First-principles data

## Sc4Ir3 [R-3m]
SevenNet-l3i5 (machine-learned potential) results
ΔH_f: -0.90 eV/atom

## B20-type MnGe, pressurized to 5 GPa
DFT (PBEsol) results
lowest ω_opt(Γ) (< 0 if imaginary): 146.5 cm-1

## Sr2PbSe3 [P-3m1]
r2SCAN meta-GGA results
ΔH_f: -1.80 eV/atom

## Ga2InNSb2 [Cm]
r2SCAN meta-GGA results
mean atomic volume: 23.5 A^3/atom